DFT results

crystal & space group & system & functional & result \\
\hline
SiGe & P3m1 & (11$\bar{2}$0) facet, 3.9 Å film, hydrogen-capped & HSE06 hybrid DFT & VBM depth below vacuum 5.46 eV \\
MgAgAs-type ScAuSn & - & substitutional titanium on the scandium site, 1 in 8 & DFT (PBE) & unit-cell edge length a 6.493 Å; average distance from the dopant site to its 4 nearest neighbors 2.766 Å; lattice volume change on a per-atom basis -0.864 % \\